DFT results

ordered Sn0.5Si0.5C (P3m1), bismuth substituting for tin (Bi_Sn) (site 1 of 3), 1 in 9 / mBJ (remark: doubtful) / total spin moment ms of the cell 0.125 Bohr magnetons / largest atomic spin magnetic moment 0.029 Bohr magnetons
β-trisilicon tetranitride (P63/m), neutral vacancy on the silicon sublattice (V_Si), 42-atom cell / GGA-PBEsol (remark: doubtful: the moment doesn't fit the electron count, so bands are partly filled on this k-mesh) / total spin moment ms of the cell 3.691 Bohr magnetons / largest atomic spin magnetic moment 0.686 Bohr magnetons
LiMgP (P-62m), tellurium substituting for phosphorus (Te_P) (next to 3 Li and 6 Mg), 11.1% Te / PBE+D2 (remark: doubtful) / total spin moment ms of the cell 0.041 Bohr magnetons / largest atomic spin magnetic moment 0.001 Bohr magnetons
Li4NF (I41/a), neutral native fluorine interstitial (F_i), 24-atom cell / PBE+D3(BJ) / total spin moment ms of the cell 1 Bohr magnetons / largest atomic spin magnetic moment 0.111 Bohr magnetons
LuY2LaO6 (Pm), strontium substituting for yttrium (Sr_Y) (7-fold site), 1 in 6 / r²SCAN / total spin moment ms of the cell 1 Bohr magnetons / largest atomic spin magnetic moment 0.447 Bohr magnetons
BN (boron nitride) (Cmc21), neutral vacancy on the nitrogen sublattice (V_N), under -3% of biaxial strain in the (10-10) plane, 32-atom cell / GGA-PBEsol / total spin moment ms of the cell 0.999 Bohr magnetons / largest atomic spin magnetic moment 0.206 Bohr magnetons
Al3Ga4Sb7 (R3m), neutral antimony antisite on the gallium site (Sb_Ga) (site 4 of 4), 42-atom cell / HSEsol / total spin moment ms of the cell 0.006 Bohr magnetons / largest atomic spin magnetic moment 0.001 Bohr magnetons
NbLi3S4 (P-43m), arsenic substituting for sulfur (As_S), 12.5% As / r²SCAN / total spin moment ms of the cell 1 Bohr magnetons / largest atomic spin magnetic moment 0.330 Bohr magnetons
GeSi11 (P3m1), aluminum substituting for silicon (Al_Si) (site 3 of 11), 1 in 44 / DFT-LDA (remark: doubtful: the moment doesn't fit the electron count, so bands are partly filled on this k-mesh) / total spin moment ms of the cell 0.541 Bohr magnetons / largest atomic spin magnetic moment 0.068 Bohr magnetons
KFeTe2 (C2/c), Cd substituting for Fe, under +3% of biaxial strain in the (010) plane, 1 in 8 / GGA-PBEsol (remark: doubtful: the moment doesn't fit the electron count, so bands are partly filled on this k-mesh) / total spin moment ms of the cell 4.748 Bohr magnetons / largest atomic spin magnetic moment 3.066 Bohr magnetons
SnNiO2Cl2 (Pmm2), neutral vacancy on the nickel sublattice (V_Ni), 24-atom cell / vdW-DF-cx (remark: doubtful: the moment doesn't fit the electron count, so bands are partly filled on this k-mesh) / total spin moment ms of the cell 3.333 Bohr magnetons / largest atomic spin magnetic moment 1.440 Bohr magnetons
beta-gallia (C2/m), tin substituting for gallium (Sn_Ga) (4-fold site), 12.5% Sn / DFT-LDA (remark: doubtful) / total spin moment ms of the cell 0.252 Bohr magnetons / largest atomic spin magnetic moment 0.155 Bohr magnetons
K2NaAlF6 (Fm-3m), neutral Al vacancy, 40-atom cell / r²SCAN / total spin moment ms of the cell 3 Bohr magnetons / largest atomic spin magnetic moment 0.457 Bohr magnetons
chalcopyrite magnesium silicon nitride (I-42d), antimony substituting for magnesium (Sb_Mg), 1 in 10 / r²SCAN / total spin moment ms of the cell 1 Bohr magnetons / largest atomic spin magnetic moment 0.262 Bohr magnetons
InGa7Se8 (P3m1), neutral Ga vacancy (site 4 of 7), 48-atom cell / DFT-LDA (remark: doubtful) / total spin moment ms of the cell 0.123 Bohr magnetons / largest atomic spin magnetic moment 0.012 Bohr magnetons
B2SbAs (R3m), neutral B vacancy (next to 1 As and 3 Sb), 32-atom cell / GGA-PBEsol (remark: doubtful) / total spin moment ms of the cell 0.137 Bohr magnetons / largest atomic spin magnetic moment 0.023 Bohr magnetons